Crystal	Symmetry	Case	experimental value	Functional	Remark	Mean electron effective mass [electron masses]
rhombohedral AlBiO₃	No. 161	-	-	SCAN	-	0.40
19H-SiC	P3m1	+0.75% biaxial strain in the (11-20) plane	unstrained SiC (alpha, wurtzite, P63mc): electron mass 0.6 m_e (300 K)	r2SCAN	-	0.41
Hf1 O6 Pb2 Zr1	No. 25	-	-	PBEsol	-	0.32
Cs1 F2 Na1	No. 166	biaxial ε_∥ = +1.5%, (0001) plane	-	PBE	-	0.45
In3GaP4	Pmm2	+3% biaxial strain in the (001) plane	-	r2SCAN	-	0.08
Ba1 O6 Pb1 Sr1 Ti1	No. 216	-	-	r2SCAN	-	0.37
MgPb3Cd2O6	P4mm	at 3 GPa	-	r2SCAN+rVV10	doubtful	2.32
Ga1 Te1	-	ultrathin sheet, -0.75% equibiaxial in-plane strain	-	PBE+D3(BJ)	-	0.28
Na3As-type Na₃Sb	-	-	-	GLLB-SC	-	0.15
O6 Pb2 Sn1 Zr1	No. 99	-	-	r2SCAN	-	0.35
La2Sn2O7	Fd-3m	-4.5% biaxial strain in the (001) plane	-	PBEsol	-	0.37
Cd1 Ge1 O3	No. 167	biaxial ε_∥ = -1%, (0001) plane	-	PBEsol	-	0.19
Cs₃Bi₂Br₉ perovskite	-	+4.5% [11̄00] uniaxial strain, lateral dimensions fixed	-	PBE+D4	-	0.41
Co2SnWO7	Cm	-	-	PBE	doubtful: the gap is so narrow that the bands may be inverted	1.55
Ga4 In1 N5	No. 166	biaxial ε_∥ = +0.5%, (0001) plane	-	PBEsol	-	0.22
K1 Na1 Nb2 O6	No. 160	+3.6% shear, axes [0001] and [11̄00]	-	r2SCAN	-	0.64
Ba1 Hf2 O6 Sr1	No. 123	+1.2% [001] uniaxial strain	-	PBEsol	-	0.46
Ag1 Al1 O8 Pt3	No. 160	-	-	PBE	-	1.08
S5 Se3 Zn8	No. 156	+1% [11̄00] uniaxial strain	-	PBEsol	-	0.14
ZnSiO3	Cm	-1% uniaxial strain along [001]	-	PBEsol	-	0.31
Cr3 Ge1 Na3 O8	No. 10	+1% [010] uniaxial strain	-	PBEsol	-	1.05
Al7PAs6	Imm2	-	-	LDA	doubtful	0.32
Ge4 N4 O1 S1	No. 8	+2% [010] uniaxial strain	-	r2SCAN	-	0.29
Hf1 Mg4 O8 Zr1	No. 12	lattice parameters set to Mg₄HfTiO₈ values	-	r2SCAN	-	1.06
Ca5 O1 Se4	No. 139	-	-	PBE+D3	-	0.46
Cu2 Se4 Zn1 Zr1	No. 121	-	-	SCAN	-	0.63
β-tridymite SiO2	P63/mmc	at 2 GPa	SiO2 (amorphous): electron mass 0.5 m_e (film, tunnelling effective mass, thermally grown thin oxide, Fowler-Nordheim tunnelling)	PBE	-	0.59
Be3 Cd1 S2 Se2	No. 160	-	-	PBEsol	-	0.38
monoclinic LiBO₂	-	-1.5% [001] uniaxial strain	-	revTPSS	-	0.60
O6 Pb2 Sn1 Ti1	No. 38	-	-	PBE+U	-	0.51
Cs2SnPbCl3Br3	Pm	at 1.5 GPa	-	LDA	-	0.18
Hf2 Se8 Ti1 Zr1	No. 82	-	-	r2SCAN	doubtful	2.11